rev-vdW-DF2 run on solid Sm(C2H12B2N)3(thf) (C2H12B2N has SMILES [BH3-][N+]([BH3-])(C)C), molecular crystal, space group Pca21, 8 formula units per primitive cell finished: average samarium–oxygen bond length = 2.486 angstrom, average samarium–boron bond length = 2.833 angstrom, closest approach of hydrogen atoms in different molecules = 1.90 angstrom, shortest intermolecular C···H distance = 2.70 angstrom, shortest intermolecular B···H distance = 2.89 angstrom